Ti2GeSi3 (Cm) | r2SCAN+SOC | volume 14.4 Å³ per atom